Simulation summary

| Compound | Case | Theory | Remark | Result |
|---|---|---|---|---|
| elementary step MoOCl<sub>3</sub>* → MoOCl<sub>2</sub>* + Cl* on the Si-terminated (110) surface of Mo<sub>3</sub>Si at a preadsorbed Si coverage of 17.7 nm⁻² | cell cross-section 1.35 nm^2 | r²SCAN+rVV10//rev-vdW-DF2 | the same calculation in rev-vdW-DF2 missed its lab check on clean surfaces' barriers; the surface itself rearranges; the layer rearranges into a higher form than its reference, and a lower one may exist; the search may have missed a lower arrangement of the layer; only an estimate, as no saddle converged; the top lies below the separated reactants or products | transition-state energy relative to the separately adsorbed products 0.65 eV; E<sub>a</sub>,app (from the gas-phase reactant) -2.86 eV; coverage-induced shift of the transition-state energy from its clean-surface value, both relative to the gas phase 0.21 eV |
| dissociation of adsorbed CH<sub>3</sub>CH<sub>2</sub>OH into adsorbed CH<sub>3</sub>CHOH and H on CO-precovered Mo(110) (10.7 CO per nm²) | cell cross-section 1.12 nm^2 | r²SCAN+rVV10//rev-vdW-DF2 | the same calculation in rev-vdW-DF2 missed its lab check on clean surfaces' barriers; includes a transfer of charge that depends on the cell, and is probably overstated | transition-state energy relative to the separately adsorbed products 0.96 eV |